Calculated properties

* mercuric sulfide (P4₂/mnm), (110) surface, 12.7 Å slab: HSEsol+SOC (remark: doubtful: it includes the strain energy of another functional's geometry) surface energy 0.2 J/m2
* V5Mn6Ge (Cmmm), (010) surface, 18.1 Å film: r2SCAN (remark: doubtful) density of states within about 0.2 eV of the Fermi level 0.476 states/eV per atom, spin polarisation near the Fermi level 12.01 %, largest spin moment on one atom 3.558 μB
* Mg2Cd5ZnS8 (Cm), neutral Mg interstitial, 32-atom cell: N12 calculated widest gap near the Fermi level 0.828 eV, calculated gap between filled and empty levels 0.828 eV
* Pd₂Ta (I4/mmm), (001) surface, 8.4 Å slab: optB88-vdW surface energy 2.2 J/m2
* IrZr₃N (Cmcm), substitutional Hf on the Zr site (15-fold site), 1/18 substitution: PBEsol substitution energy -0.1 eV
* Sn₄TiS₇Se₃ (P3m1): r²SCAN+D3(BJ) energy of formation -0.7 eV/atom
* CsBr₂ (I4/mmm), (110) surface, 6.9 Å slab: MS1 (remark: doubtful: it includes the strain energy of another functional's geometry) surface energy 0.1 J/m2
* In₃Au₈La₃ (P-1): HSE06 density of states within about 0.4 eV of the Fermi level 0.424 states/eV per atom